Compound & Symmetry & Case & Method & Remark & Result \\
\hline
La4Ni3O8 & I4/mmm & vanadium dopant on a nickel site (site 1 of 2), 1 in 6 & PBEsol & - & electronic DOS in a window of about ±0.4 eV centered on the Fermi energy 0.277 states/eV per atom; spin polarization around the Fermi energy 16.59 %; net spin magnetic moment per cell 3.709 μ_B \\
ordered Hf0.75Ti0.25SSe & Pm & sheet, 1 layer & HSE06+D3 & - & avg. NN distance r_NN 2.532 Å; geometric thickness (center to center of the outermost atoms) 3.313 Å; cell length a 3.633 Å; unit-cell edge length b 12.55 Å \\
SnMoSe4 & Cm & sheet, 1 layer & rVV10 & - & cleavage energy E_cl 0.5 J/m² \\
Ir4Co8NiPt & C2 & - & PET-OMat-S (machine-learned potential) & - & transverse acoustic velocity v_T in polycrystalline form 2.828 km/s; θ_D^el 402.8 K \\
RbGaBiH & P3m1 & Se_Bi, 1 in 9 & r²SCAN & doubtful & ΔE_sub -0.7 eV \\
Hf3S3Se2Te & R3 & sheet, 1 layer & r²SCAN+D3(BJ) & - & computed electronic band gap 0.9 eV \\
Bi2Se2Te & R3m & sheet, 2 layers & HSE06+D3 & - & cleavage energy E_cl 0.3 J/m² \\
Mg3Se2S & Pm & - & r²SCAN+rVV10 & doubtful: it includes the strain energy of another functional's geometry & formation energy from the elements -1.5 eV per atom \\